| crystal | system | theory | remark | result |
|---|---|---|---|---|
| Ti₃AlC(001)/a-HfO₂/Ti₃AlC(001) stack | Al atom (bonded to 1 O at 1.82 Å and 8 Ti at 2.70 to 3.16 Å; bonded to the added O; in the electrode's outer plane) at interstitial O (1.8 Å into the amorphous HfO2 from the electrode's outer plane) in a stack | PBEsol ΔSCF on r²SCAN geometries | atoms' shifts narrowly missed their lab check; one small model of the interface; the stack's own moments are left out; the frozen core made Al's shifts 12% off in test molecules | Al 2p core-level shift (CLS) referenced to the mean binding energy within the electrode in the absence of the defect 0.47 eV; ΔE_init(Al 2p) relative to the mean binding energy inside the electrode of the defect-free cell 0.36 eV; screening contribution to the Al 2p binding-energy shift, referenced to the average inside the electrode of the defect-free stack 0.11 eV |
| Al₂O₃ film on the GaN(0001) substrate | Al atom (bonded to 4 O at 1.75 to 1.89 Å; 2.4 Å from the defect's centre; 2.2 Å into the amorphous Al2O3 from the interface at the Ga face (0001) of GaN) at an O vacancy with added H (charge +1; 0.7 Å into the amorphous Al2O3 from the interface at the Ga face (0001) of GaN) in a stack | HSE06 ΔSCF | atoms' shifts narrowly missed their lab check; one small model of the interface; the glass has partly ordered; the frozen core made Al's shifts 12% off in test molecules | Al 2p BE shift (reference: mean peak position inside the amorphous Al₂O₃, defect absent) 0.70 eV |
| amorphous Al₂O₃/amorphous InGaZnO₄ heterostructure | Al atom (bonded to 4 O at 1.74 to 1.79 Å; 2.2 Å from the defect's centre; 0.1 Å into the amorphous InGaZnO4 from the interface) at an O vacancy (charge 0; 0.2 Å into the amorphous InGaZnO4 from the interface) in a stack | r²SCAN ΔSCF on HSE06 geometries | atoms' shifts narrowly missed their lab check; one small model of the interface; the frozen core made Al's shifts 12% off in test molecules; the band offset between the layers probably has the wrong sign | Al 2p BE shift (reference: mean peak position inside the amorphous Al₂O₃, defect absent) -0.46 eV |